Simulation summary

Calculations on a gain peak (mostly the O-H stretch of OH bonded to Al and In) in the infrared difference spectrum (after less before, reacting groups only, field normal to the surface, 20 cm-1 line width) of the step O-H* + AlMe3 → O-AlMe2* + CH4 on amorphous InGaZnO4 with 6.9 OH per nm² (1.2 nm² cell) with r2SCAN+rVV10 (remark: not checked against measurements; one small patch, and a learned potential made the glass; the product may have lower forms) yield an IR intensity gained per cell (single-line equivalent at equal height) of 19 km/mol.
With r2SCAN+rVV10, we obtain for a gain peak (mostly the symmetric B-H stretch of BH2 bonded to Ge) in the infrared difference spectrum (after less before, reacting groups only, field normal to the surface, 20 cm-1 line width) of the step BH3(g) → BH2* + H* (at two bonded surface atoms (bare Ge and bare Ge)) on Ge(110) with adsorbed H covering the rest of the surface (1.4 nm² per periodic cell) (remark: not checked against measurements; the product may have lower forms) an IR intensity gained per cell (single-line equivalent at equal height) of 31 km/mol.
Calculations on a gain peak (mostly the O-H stretch of OH bonded to Si) in the infrared difference spectrum (after less before, reacting groups only, field normal to the surface, 20 cm-1 line width) of the step O-SiMe3* + AlMe3 → O-AlMe2* + SiMe4 (earlier: SiMe3(NMe2) binds at O-H and loses NMe2 as HNMe2) on hydroxylated α-cristobalite SiO2(101) (single silanols, 4.9 OH/nm²) (1.6 nm² per periodic cell) with r2SCAN+rVV10 (remark: not checked against measurements; the product may have lower forms) yield an IR intensity gained per cell (single-line equivalent at equal height) of 52 km/mol.
Calculations on a gain peak (mostly the Si-H stretch of SiH bonded to three Si) in the infrared difference spectrum (after less before, reacting groups only, field normal to the surface, 20 cm-1 line width) of the step SiH3Cl(g) → SiH2Cl* + H* (at neighbouring atoms of two dimers in one row (bare Si and bare Ge)) on clean 2×1-reconstructed Si(001) surface (2.4 nm² per periodic cell) with r2SCAN+rVV10 (remark: not checked against measurements; the product may have lower forms) yield an IR intensity gained per cell (single-line equivalent at equal height) of 12 km/mol.